Calculated properties

low-density amorphous InGaZnO4 (5.53 g/cm³), Ga atom (bonded to 4 O; 2.41 Å from the defect) at interstitial H (charge -1; as a hydroxyl; nearest metals Ga at 2.4 Å, In at 2.6 Å, In at 2.7 Å, Ga at 2.7 Å and Ga at 2.9 Å) | LAK on r2SCAN geometries (remark: such values missed their lab check; a learned potential made the glass; metals trap two of the electrons, and in HSE06 such forms are almost never as stable as charge +1) | ⁷¹Ga C_Q: 17.1 MHz
amorphous Ga-Zn-O with Ga:Zn = 1:5, Ga atom (neighbours O at 1.81, 1.83 and 1.91 Å; H at 1.59 Å; nearest metal Zn at 2.87 Å; 1.59 Å from the defect) at an O vacancy holding one H (charge +1; as H on metal; the missing O was bonded to 2 Ga and 1 Zn; nearest metals Ga at 1.7 Å, Zn at 1.8 Å, Ga at 3.0 Å, Zn at 3.5 Å and Zn at 3.5 Å) | r²SCAN (remark: such values missed their lab check; a learned potential made the glass; includes a lasting rearrangement of the glass) | ⁷¹Ga C_Q: 19.1 MHz | asymmetry parameter η of the electric field gradient tensor: 0.29
a-InGaZnO (In:Ga:Zn = 1:4:1), Ga atom (bonded to 5 O; 3.62 Å from the defect) at interstitial H (charge -1; as H on metal; nearest metals Zn at 1.6 Å, Ga at 1.8 Å, Ga at 2.7 Å, Ga at 3.4 Å and Ga at 3.4 Å) | LAK on r2SCAN geometries (remark: such values missed their lab check; a learned potential made the glass; usually not the lowest form at this charge) | ⁷¹Ga C_Q: -18.3 MHz
amorphous-phase Ga2O3, Ga atom (bonded to 5 O at 1.86 to 2.01 Å), defect-free, melt-quenched sample 4 | LAK on r2SCAN geometries (remark: such values missed their lab check; a learned potential made the glass; the sign means little, as η is near 1) | ⁷¹Ga C_Q: 3.4 MHz
a-InGaZnO (In:Ga:Zn = 1:3:2), Ga atom (bonded to 4 O; 2.31 Å from the defect) at an O vacancy holding one H (charge +1; as H on metal; the missing O was bonded to 1 In and 3 Ga; nearest metals Ga at 1.6 Å, Ga at 2.3 Å, In at 2.4 Å, Ga at 2.5 Å and Ga at 3.1 Å) | LAK on r2SCAN geometries (remark: such values missed their lab check; a learned potential made the glass) | ⁷¹Ga C_Q: 37.6 MHz
amorphous In-Ga-O with In:Ga = 1:5, Ga atom (bonded to 4 O at 1.80 to 1.88 Å) (the higher in coupling of 2 such), defect-free, melt-quenched sample 1 | r²SCAN (remark: such values missed their lab check; a learned potential made the glass) | ⁷¹Ga C_Q: -16.0 MHz | asymmetry parameter η of the electric field gradient tensor: 0.71
amorphous In-Ga-O with In:Ga = 3:1, Ga atom (bonded to 4 O; 3.82 Å from the defect) at an O vacancy (charge 0; the missing O was bonded to 2 In and 1 Ga; nearest metals Ga at 1.6 Å, In at 2.2 Å, In at 2.6 Å, Ga at 3.0 Å and In at 3.6 Å) | HSE06 on r2SCAN geometries (remark: such values missed their lab check; a learned potential made the glass; the sign means little, as η is near 1) | ⁷¹Ga C_Q: -11.3 MHz
a-InGaZnO (In:Ga:Zn = 1:1:4), Ga atom (bonded to 4 O; 3.41 Å from the defect) at an O vacancy holding one H (charge -1; as H on metal; the missing O was bonded to 4 Zn; nearest metals Zn at 1.9 Å, Zn at 2.1 Å, Zn at 2.1 Å, Zn at 2.8 Å and Zn at 3.0 Å) | LAK on r2SCAN geometries (remark: such values missed their lab check; a learned potential made the glass; it may ionize in a larger cell; metals trap two of the electrons, and in HSE06 such forms are almost never as stable as charge +1) | ⁷¹Ga C_Q: -14.6 MHz
amorphous Ga-Zn-O with Ga:Zn = 5:1, Ga atom (bonded to 4 O; 3.74 Å from the defect) at interstitial H (charge -1; as H on metal; nearest metals Ga at 1.6 Å, Ga at 2.5 Å, Ga at 2.8 Å, Ga at 3.0 Å and Ga at 3.3 Å) | HSE06 on r2SCAN geometries (remark: such values missed their lab check; a learned potential made the glass; usually not the lowest form at this charge) | ⁷¹Ga C_Q: -18.7 MHz
a-InGaZnO (In:Ga:Zn = 3:1:1), Ga atom (bonded to 5 O at 1.92 to 2.06 Å), defect-free, melt-quenched sample 2 | LAK on r2SCAN geometries (remark: such values missed their lab check; a learned potential made the glass) | ⁷¹Ga C_Q: 9.6 MHz
a-InGaZnO (In:Ga:Zn = 2:2:1), Ga atom (bonded to 5 O; 3.49 Å from the defect) at interstitial H (charge -1; as a hydroxyl; nearest metals In at 2.5 Å, Zn at 2.5 Å, In at 2.9 Å, Zn at 3.0 Å and In at 3.2 Å) | LAK on r2SCAN geometries (remark: such values missed their lab check; a learned potential made the glass; metals trap two of the electrons, and in HSE06 such forms are almost never as stable as charge +1; includes a lasting rearrangement of the glass) | ⁷¹Ga C_Q: 11.4 MHz
a-InGaZnO (In:Ga:Zn = 2:3:1), Ga atom (bonded to 4 O; to 5 O without the defect; 2.44 Å from the defect) at an O vacancy (charge +2; the missing O was bonded to 2 Ga and 1 Zn; nearest metals Zn at 1.6 Å, Ga at 2.4 Å, Ga at 2.7 Å, Zn at 3.5 Å and Ga at 3.5 Å) | LAK on r2SCAN geometries (remark: such values missed their lab check; a learned potential made the glass) | ⁷¹Ga C_Q: 22.5 MHz
amorphous In-Ga-O with In:Ga = 1:2, Ga atom (bonded to 6 O; 3.62 Å from the defect) at an O vacancy holding two H (charge +2; as one H on metal and a hydroxyl; the missing O was bonded to 4 Ga; nearest metals Ga at 1.8 Å, Ga at 2.0 Å, Ga at 2.2 Å, Ga at 2.2 Å and Ga at 3.3 Å) | r²SCAN (remark: such values missed their lab check; a learned potential made the glass) | ⁷¹Ga C_Q: -27.4 MHz | asymmetry parameter η of the electric field gradient tensor: 0.16
amorphous In-Ga-Zn oxide (In:Ga:Zn = 1:2:1), Ga atom (with a share of the trapped electrons; neighbours O at 1.90, 1.96 and 2.08 Å; nearest metal Zn at 2.38 Å; 4.02 Å from the defect) at an O vacancy holding one H (charge -1; as H on metal; the missing O was bonded to 1 In, 2 Ga and 1 Zn; nearest metals Zn at 1.8 Å, In at 2.2 Å, Ga at 2.4 Å, Ga at 3.1 Å and Zn at 3.4 Å) | HSE06 on r2SCAN geometries (remark: such values missed their lab check; a learned potential made the glass; it may ionize in a larger cell; metals trap two of the electrons, and in HSE06 such forms are almost never as stable as charge +1) | ⁷¹Ga C_Q: -33.5 MHz | asymmetry parameter η of the electric field gradient tensor: 0.43
amorphous In-Ga-Zn oxide (In:Ga:Zn = 3:1:2), Ga atom (bonded to 4 O; 3.82 Å from the defect) at an O vacancy (charge 0; the missing O was bonded to 3 In; nearest metals In at 1.3 Å, In at 1.9 Å, In at 2.6 Å, In at 3.6 Å and Zn at 3.8 Å) | r²SCAN (remark: such values missed their lab check; a learned potential made the glass) | ⁷¹Ga C_Q: 13.0 MHz | asymmetry parameter η of the electric field gradient tensor: 0.83
a-InGaZnO (In:Ga:Zn = 3:2:1), Ga atom (bonded to 5 O; 3.75 Å from the defect) at interstitial H (charge -1; as a hydroxyl; nearest metals Zn at 2.3 Å, In at 2.5 Å, Ga at 2.6 Å, In at 2.8 Å and In at 3.4 Å) | LAK on r2SCAN geometries (remark: such values missed their lab check; a learned potential made the glass; it may ionize in a larger cell; metals trap two of the electrons, and in HSE06 such forms are almost never as stable as charge +1; the sign means little, as η is near 1) | ⁷¹Ga C_Q: 9.7 MHz